First-principles data

[PBEsol] P replacing Cu at the coincident-site interface formed by Al-terminated θ-CuAl2(001) and Ta-terminated WC-type TaN(0001), A = 1.08 nm² per solute, coincidence lattice of 3:15 surface meshes, azimuthal rotation 15°, TaN strained by 0.1% and -3.7% (remark: not checked against measurements; an idealized interface, with no sites tried inside the TaN): E_seg,min (from a substitutional site in bulk CuAl2, negative if bound) = -0.77 eV